Computed values

Compound	Space group	Case	Method	Calculated minimum direct band gap [eV]	expt.
trigonal ZrMo2O8 (zirconium molybdenum oxide)	No. 164	+1.5% equibiaxial strain in (0001)	GW (G0W0 from PBE)	4.947	-
tetragonal Ca4PBiO	No. 107	fixed Ca4AsBiO cell	HSE06@PBE	2.096	-
monoclinic GaAl3B2As6	No. 8	-0.5% equibiaxial strain in (001)	PBE	0.362	-
YScAlN3	Cm	+2% uniaxial strain along [010]	HSE06	2.016	-
tetragonal Ga2AlAs3 (gallium aluminum arsenide)	No. 115	-	PBEsol	0.801	-
monoclinic HfZr2TiO8 (hafnium zirconium titanium oxide)	No. 3	-	PBEsol+U	3.188	-
rhombohedral Li2HCl	No. 166	+1% strain applied along the [1-100] axis	PBE	4.013	-
Cu3TeS3Cl	R3m	+1.6% biaxial strain in the (0001) plane	revPBE	0.824	-
trigonal Nb2SnO6 (niobium tin oxide)	No. 164	P = 4 GPa	r2SCAN	1.274	-
rhombohedral B5P3As2	No. 160	-3% strain applied along the [0001] axis	LDA	2.644	-
rock-salt KBr	No. 225	-	GW (G0W0 from PBE)	6.910	band gap = 7.4 eV
rhombohedral Li2SbNbO6	No. 148	-	SCAN	3.499	-